| Crystal | Method | Formation energy [eV atom⁻¹] | expt. |
|---|---|---|---|
| blue vitriol (CuSO$_4$·5H$_2$O) | r²SCAN+rVV10 | -1.14 | formation enthalpy = -2280 kJ/mol for CuSO4(H2O)5 (triclinic) |